According to r2SCAN+rVV10, tetrakis(tert-butoxo)hafnium adsorbed on a full inhibitor layer of butanal (bound by butanal → C4H8O*; 0.9 per nm²) on amorphous Si3N4 with 4.3×10¹⁴ cm⁻² NH2 and 4.3×10¹⁴ cm⁻² NH (1.16 nm² cell) (remark: crowded by its periodic images; one patch of a glass that a learned potential made; the slab has a lower form) has a nearest-neighbor distance from the molecule's O to surface H of 2.12 angstrom, an elevation of the precursor's Hf above the highest non-hydrogen atom of the undisturbed layer of -1.2 angstrom and a net Bader charge of the adsorbed molecule of 0.00 e.